DFT results

With HSE06 hybrid DFT, we obtain for the neutral aluminum self-interstitial (Al_i) in AlCdLa3S7 [P6_3] (24-atom cell) a computed widest gap near the Fermi level of 1.570 eV and a computed gap between filled and empty levels of 0.000 eV.